| crystal | space group | system | functional | result |
|---|---|---|---|---|
| tetragonal Sr3TiSnO7 | I4mm, tetragonal | - | PBEsol | lowest Γ-point phonon frequency excluding acoustic modes (imaginary reported as negative) -96.56 cm^-1; relative permittivity ε_r (electronic contribution, averaged over directions) 4.666; direction-averaged n(0) 2.160; optical anisotropy Δn (n_e − n_o) -0.028 |
| fluorite americium dioxide | - | +2.25% (001) biaxial strain | PBEsol | lowest Γ-point phonon frequency excluding acoustic modes (imaginary reported as negative) 312.6 cm^-1 |